NbTiAs in #62 by r2SCAN => main component V_zz of the EFG tensor at Ti -1.70 ×10²¹ V/m², (V_xx − V_yy)/V_zz at the Ti site 0.96, unsigned quadrupole coupling constant (QCC) of Ti 10.1 MHz, highest NQR transition frequency for Ti 1.95 MHz, main component V_zz of the EFG tensor at Nb -4.71 ×10²¹ V/m², (V_xx − V_yy)/V_zz at the Nb site 0.73
MnCu5F12 in #12 by r2SCAN+U => main component V_zz of the EFG tensor at Mn -4.01 ×10²¹ V/m², (V_xx − V_yy)/V_zz at the Mn site 0.99, unsigned quadrupole coupling constant (QCC) of Mn 32.0 MHz, highest NQR transition frequency for Mn 8.48 MHz
BaNaBS3 in #12 by r2SCAN => main component V_zz of the EFG tensor at Ba 4.23 ×10²¹ V/m², (V_xx − V_yy)/V_zz at the Ba site 0.14, unsigned quadrupole coupling constant (QCC) of Ba 24.1 MHz, highest NQR transition frequency for Ba 12.1 MHz, main component V_zz of the EFG tensor at B 2.40 ×10²¹ V/m², (V_xx − V_yy)/V_zz at the B site 0.02
NbFr2At6 in #139 by r2SCAN+rVV10 => main component V_zz of the EFG tensor at Fr -3.41 ×10²¹ V/m², (V_xx − V_yy)/V_zz at the Fr site 0.00, main component V_zz of the EFG tensor at Nb 11.3 ×10²¹ V/m², (V_xx − V_yy)/V_zz at the Nb site 0.00, unsigned quadrupole coupling constant (QCC) of Nb 87.1 MHz, highest NQR transition frequency for Nb 14.5 MHz
Fe17Dy2C3 in #166 by r2SCAN => main component V_zz of the EFG tensor at C 0.84 ×10²¹ V/m², (V_xx − V_yy)/V_zz at the C site 0.36
InTiNbO6 in P-31c by r2SCAN => main component V_zz of the EFG tensor at O 4.65 ×10²¹ V/m², (V_xx − V_yy)/V_zz at the O site 0.31, unsigned quadrupole coupling constant (QCC) of O 2.88 MHz, highest NQR transition frequency for O 0.847 MHz
Au4AlP10 in R3m by r2SCAN => main component V_zz of the EFG tensor at Al -1.68 ×10²¹ V/m², (V_xx − V_yy)/V_zz at the Al site 0.00, unsigned quadrupole coupling constant (QCC) of Al 5.95 MHz, highest NQR transition frequency for Al 1.78 MHz
CrFe2B4 in Immm by r2SCAN => main component V_zz of the EFG tensor at Cr 2.87 ×10²¹ V/m², (V_xx − V_yy)/V_zz at the Cr site 0.77, unsigned quadrupole coupling constant (QCC) of Cr 10.4 MHz, highest NQR transition frequency for Cr 5.70 MHz, main component V_zz of the EFG tensor at Fe -4.76 ×10²¹ V/m², (V_xx − V_yy)/V_zz at the Fe site 0.09